DFT results

At the HSE06 level, a (100) slab of CaLa2Ni2 (Cmmm) (6.2 Å thin film) shows a calculated band gap of 0.00 eV. At the HSE06 level, a (001) slab of W3GaAl3Ge2 (C2) (13.3 Å thin film) shows a calculated band gap of 0.00 eV. At the HSE03+SOC level, a (11-20) slab of Cd2ZnS2Te (P3m1) (8.3 Å thin film) shows a calculated band gap of 1.90 eV. According to HSEsol, a (010) slab of CrMoAs2 (Pmc21) (18.7 Å thin film) has a calculated band gap of 0.00 eV. At the HSE06 level, a (010) slab of BaAu2SnS4 (I222) (11.5 Å thin film) shows a calculated band gap of 2.48 eV. According to HSE03, LaHfNbN3 (P21/m) has a calculated band gap of 0.00 eV. At the HSE06 level, a (11-20) slab of Hf4InC2As (P-6m2) (5.0 Å thin film) shows a calculated band gap of 0.00 eV. At the HSEsol level, LiAgSO4 (I-4) shows a calculated band gap of 4.60 eV. According to r2SCAN, a (10-11) slab of Ir2Pd3 (R-3m) (9.4 Å thin film) has a calculated band gap of 0.00 eV. At the LDA level, IrBiSe (P21/c) shows a calculated band gap of 0.00 eV. According to evGW@r2SCAN, TeSe3O8 (Pm) has a calculated band gap of 5.74 eV. According to HSE06, the (10-10) surface of Pb3Sn3S2Se4 (P-3m1) (7.3 Å film) has a calculated band gap of 1.16 eV. According to PBEsol, a (111) slab of Ni6In2C (Fm-3m) (17.3 Å thin film) has a calculated band gap of 0.00 eV. According to r2SCAN, a (11-20) slab of Mg2B (P-3m1) (7.8 Å thin film) has a calculated band gap of 0.00 eV. At the HISS level, Ga5PAs3Sb (R3m) shows a calculated band gap of 0.76 eV. According to HISS, a (11-20) slab of Sc3HfSn2C2 (P3m1) (8.3 Å thin film) has a calculated band gap of 0.00 eV.